Computed values

amorphous InGaZnO4 quenched at 3 K/ps, In atom (neighbours O at 2.19, 2.20, 2.22, 2.24 and 2.32 Å; nearest metal Zn at 3.05 Å; 1.97 Å from the defect) with the most spin in its sphere at an O vacancy (charge +1; the missing O was bonded to 2 In and 1 Ga; nearest metals In at 2.0 Å, Ga at 2.0 Å, In at 2.1 Å, Ga at 3.3 Å and Zn at 3.5 Å)
functional: r2SCAN
remark: a learned potential made the glass; it may ionize in a larger cell; this form is never the stable one in HSE06
net s spin on the atom (in its PAW sphere): 0.109 electrons
net p spin on the atom (in its PAW sphere): 0.058 electrons
net d spin on the atom (in its PAW sphere): 0.005 electrons

a-In–Ga–Zn–O with cation ratio In:Ga:Zn = 1:3:2, O atom (neighbours Zn at 1.99 Å (which has 4 O), Ga at 2.06 Å (5 O), In at 2.22 Å (5 O), In at 2.39 Å (4 O); 3.49 Å from the defect) at an O vacancy holding one H (charge 0; as H on metal; the missing O was bonded to 1 In, 1 Ga and 1 Zn; nearest metals Zn at 1.9 Å, In at 2.2 Å, Ga at 2.9 Å, Zn at 3.3 Å and Zn at 3.7 Å)
functional: HSE06 on r²SCAN geometries
remark: a learned potential made the glass; this form is never the stable one in HSE06
net s spin on the atom (in its PAW sphere): 0.006 electrons
net p spin on the atom (in its PAW sphere): 0.055 electrons

a-Ga-Zn-O (cation ratio Ga:Zn = 1:5), O atom (neighbours Ga at 1.86 Å (which has 3 O), Zn at 2.02 Å (4 O), Zn at 2.07 Å (4 O), Zn at 2.10 Å (4 O); 2.69 Å from the defect) at an O vacancy (charge +1; the missing O was bonded to 2 Ga and 1 Zn; nearest metals Ga at 1.8 Å, Ga at 2.0 Å, Zn at 2.6 Å, Zn at 3.0 Å and Zn at 3.4 Å)
functional: HSE06 on r²SCAN geometries
remark: a learned potential made the glass; this form is never the stable one in HSE06
net s spin on the atom (in its PAW sphere): 0.004 electrons
net p spin on the atom (in its PAW sphere): 0.045 electrons

a-In–Ga–Zn–O with cation ratio In:Ga:Zn = 1:3:6, H atom (neighbours Zn at 1.70 Å (which has 3 O), Zn at 1.71 Å (3 O); nearest O at 2.73 and 2.79 Å) at an O vacancy holding one H (charge 0; as H on metal; the missing O was bonded to 4 Zn; nearest metals Zn at 2.0 Å, Zn at 2.0 Å, Zn at 2.0 Å, Zn at 2.2 Å and Zn at 3.2 Å)
functional: r2SCAN
remark: a learned potential made the glass; it may ionize in a larger cell; this form is never the stable one in HSE06
net s spin on the atom (in its PAW sphere): 0.028 electrons

a-In-Ga-O (cation ratio In:Ga = 1:5), Ga atom (neighbours O at 1.81, 1.84 and 1.87 Å; nearest metal Ga at 2.80 Å; 1.69 Å from the defect) with the most spin in its sphere at an O vacancy (charge +1; the missing O was bonded to 3 Ga; nearest metals Ga at 1.7 Å, Ga at 1.9 Å, Ga at 2.3 Å, In at 3.5 Å and Ga at 3.7 Å)
functional: HSE06 on r²SCAN geometries
remark: a learned potential made the glass; this form is never the stable one in HSE06
net s spin on the atom (in its PAW sphere): 0.066 electrons
net p spin on the atom (in its PAW sphere): 0.100 electrons
net d spin on the atom (in its PAW sphere): 0.017 electrons

amorphous Ga-Zn oxide (Ga:Zn = 1:1), Zn atom (neighbours O at 1.88, 1.94 and 1.95 Å; nearest metal Zn at 2.82 Å; 2.14 Å from the defect) at an O vacancy (charge +1; the missing O was bonded to 4 Zn; nearest metals Zn at 1.9 Å, Zn at 1.9 Å, Zn at 2.1 Å, Zn at 2.8 Å and Ga at 3.3 Å)
functional: LAK on r²SCAN geometries
remark: a learned potential made the glass; this form is never the stable one in HSE06
net s spin on the atom (in its PAW sphere): 0.002 electrons
net p spin on the atom (in its PAW sphere): 0.005 electrons
net d spin on the atom (in its PAW sphere): 0.011 electrons

amorphous Ga2O3, Ga atom (neighbours O at 1.78, 1.80, 1.84 and 1.88 Å; nearest metal Ga at 3.01 Å; 2.28 Å from the defect) at an O vacancy (charge +1; the missing O was bonded to 3 Ga; nearest metals Ga at 1.5 Å, Ga at 1.8 Å, Ga at 2.3 Å, Ga at 3.2 Å and Ga at 3.3 Å)
functional: r2SCAN
remark: a learned potential made the glass; this form is never the stable one in HSE06
net s spin on the atom (in its PAW sphere): -0.002 electrons
net p spin on the atom (in its PAW sphere): -0.004 electrons
net d spin on the atom (in its PAW sphere): 0.000 electrons

a-In–Ga–Zn–O with cation ratio In:Ga:Zn = 1:2:1, Ga atom (neighbours O at 1.88, 1.92, 1.96, 1.97 and 1.98 Å; nearest metal Ga at 2.87 Å; 4.31 Å from the defect) at an O vacancy (charge +1; the missing O was bonded to 3 In; nearest metals In at 2.0 Å, In at 2.2 Å, In at 2.8 Å, Ga at 3.3 Å and Ga at 3.9 Å)
functional: HSE06 on r²SCAN geometries
remark: a learned potential made the glass; this form is never the stable one in HSE06
net s spin on the atom (in its PAW sphere): 0.004 electrons
net p spin on the atom (in its PAW sphere): 0.000 electrons
net d spin on the atom (in its PAW sphere): 0.001 electrons